DFT results

lanthanum magnesium palladium silicide (LaMgPdSi$_2$) (space group P4/nmm, tetragonal) by r2SCAN => heat of formation -0.8 eV atom⁻¹
manganese iron boride (MnFe$_2$B$_4$) (space group Immm, orthorhombic) by r2SCAN => heat of formation -0.3 eV atom⁻¹
magnesium aluminum silicide (MgAl$_2$Si$_2$) (space group P-3m1, trigonal) by r2SCAN => heat of formation 0.0 eV atom⁻¹
Hf-Zn-Al compound Hf$_2$ZnAl$_5$ (space group Pbam, orthorhombic) by r2SCAN => heat of formation -0.4 eV atom⁻¹